We ran r2SCAN+rVV10 on RuAl(110)/1L SnS2 (remark: the sheet didn't stay whole) and found that its unrelaxed work of separation W_sep is 5.449 J m-2, its interlayer spacing at the contact is 1.81 Å, its contact work function is 4.852 eV and its VL shift on addition of the two-dimensional layer is 0.946 eV.

When Cu(100)/1L arsenene is calculated with r2SCAN+rVV10, the unrelaxed work of separation W_sep is 1.290 J m-2, the interlayer spacing at the contact is 2.231 Å, the contact work function is 4.676 eV and the VL shift on addition of the two-dimensional layer is -0.295 eV.

We ran r2SCAN+rVV10 on TiSe2/1L PtSe2 and found that its unrelaxed work of separation W_sep is 0.270 J m-2, its interlayer spacing at the contact is 3.342 Å, its contact work function is 5.527 eV and its VL shift on addition of the two-dimensional layer is -0.158 eV.

When MoSi2(110)/1L phosphorene is calculated with r2SCAN+rVV10, the unrelaxed work of separation W_sep is 1.673 J m-2, the interlayer spacing at the contact is 2.477 Å, the contact work function is 4.094 eV and the VL shift on addition of the two-dimensional layer is 0.476 eV.